Task: estimate the PBE result for AsGe₂S₅Sb [P3m1, No. 156].
Answer: harmonic average of the effective mass of holes over crystal directions 0.981 m_e

Task: estimate the PBEsol result for O₅SbTa [P2/m, No. 10].
Answer: harmonic average of the effective mass of holes over crystal directions 1.589 m_e

Task: estimate the WC result for LiAgNb2O6 [R3].
Answer: harmonic average of the effective mass of holes over crystal directions 2.223 m_e

Task: estimate the PBEsol result for zeta-niobium(V) oxide (-0.8% uniaxial strain parallel to [010]).
Answer: harmonic average of the effective mass of holes over crystal directions 3.832 m_e, E_strained − E_unstrained 0.347 meV/atom and uniaxial stress (tension positive) -1.178 GPa

Q: What does PBEsol give for Bi2FeAlO6 [R3] (remark: doubtful)?
A: The harmonic average of the effective mass of holes over crystal directions is 4.553 m_e.

Task: estimate the WC result for Al₃N₄Sc [P4̄3m, No. 215] (lattice parameters set to GaAl₃N₄ values).
Answer: harmonic average of the effective mass of holes over crystal directions 1.824 m_e

Q: What does PBE+D3 give for KLaO₆Sn₂ [I4̄2m, No. 121] (-2.25% equibiaxial strain in (001))?
A: The harmonic average of the effective mass of holes over crystal directions is 1.434 m_e.

Q: What does LDA give for Hf₃O₈Zr [C222, No. 21] (remark: doubtful)?
A: The harmonic average of the effective mass of holes over crystal directions is 1.117 m_e.

Q: What does LDA give for 27R-silicon carbide (-1% uniaxial strain parallel to [11̄00])?
A: The harmonic average of the effective mass of holes over crystal directions is 0.719 m_e.
In the lab, unstrained SiC (6H, P63mc) shows a hole mass of 1 m_e.

Q: What does r2SCAN give for Al₂HfO₆Sr [I4̄2m, No. 121]?
A: The harmonic average of the effective mass of holes over crystal directions is 1.009 m_e.

Task: estimate the PBEsol result for Cd₃S₅SeZn₃ [P3m1, No. 156] (+3% uniaxial strain parallel to [112̄0]).
Answer: harmonic average of the effective mass of holes over crystal directions 0.336 m_e, E_strained − E_unstrained 3.570 meV/atom and uniaxial stress (tension positive) 1.771 GPa

Q: What does rSCAN give for GeSi [R3m, No. 160]?
A: The harmonic average of the effective mass of holes over crystal directions is 0.192 m_e.

Q: What does GLLB-SC give for Al₂GaInO₆ [R3, No. 146]?
A: The harmonic average of the effective mass of holes over crystal directions is 2.112 m_e.

Task: estimate the r2SCAN result for BaAl2TiO6 [I-42m].
Answer: harmonic average of the effective mass of holes over crystal directions 1.185 m_e

Q: What does PBEsol give for CdS₄Y₂ thiospinel (-3% equibiaxial strain in (001))?
A: The harmonic average of the effective mass of holes over crystal directions is 0.488 m_e, the E_strained − E_unstrained is 10.39 meV/atom and the mean in-plane stress σ∥ (positive = tensile) is -2.276 GPa.

Task: estimate the PBE+D3(BJ) result for Mo₃S₈W [Pmm2, No. 25] (-1% equibiaxial strain in (010)).
Answer: harmonic average of the effective mass of holes over crystal directions 0.752 m_e, E_strained − E_unstrained 3.488 meV/atom and mean in-plane stress σ∥ (positive = tensile) -3.021 GPa